- austenite (Fe), substitutional Ge dopant, substitution level 1/27: DFT (PBEsol) (remark: doubtful) density of states within about 0.4 eV of the Fermi level 1.374 states/eV per atom, spin polarisation near the Fermi level -0.13 %, net spin moment of the cell 8.659 μB, largest spin moment on one atom 1.320 μB